{"formula": "bare Si(100), with buckled dimers (p(2×2)) versus amorphous Si2N2O with 1.7 NH2, 3.4 OH and 3.4 NH per nm²", "case": "initial uptake of GeH4 with no inhibitor, precursor at 10 Pa", "xc": "transition-state theory on r²SCAN+rVV10 (no better than guessing on published processes)", "remark": "this method missed its lab check on sticking probabilities; first steps on ideal surfaces, not a film's selectivity; one patch of a glass that a learned potential made; the slab has a lower form; this approach missed its lab check on selectivity; uptake on bare Si may be too low", "rate of uptake on bare silicon normalised to that on Si₂N₂O (log10 of the ratio, 400 °C)": 11.4, "rate of uptake on bare silicon normalised to that on Si₂N₂O (log10 of the ratio, 500 °C)": 10.0, "rate of uptake on bare silicon normalised to that on Si₂N₂O (log10 of the ratio, 600 °C)": 8.6}